Simulation summary

With r²SCAN, we obtain for SiC (Imm2, No. 44) (15 GPa) a longest distance from C to its first shell of neighbours of 1.585 Å and a change in volume of -6.236 %.